First-principles data

Ti2TaZn (space group P4/mmm), (110) surface, 9.1 Å film
functional: PBEsol
remark: doubtful: the cells may differ in a second way, such as a distortion that only some of them made, so their differences needn't come from the stated change
E_surf: 2.1 J/m²

GaAl₃As₃Sb (112̄0) (space group P3m1, trigonal), 10.2 Å thick
functional: MS-PBEl
remark: doubtful: it includes the strain energy of another functional's geometry
E_surf: 0.5 J/m²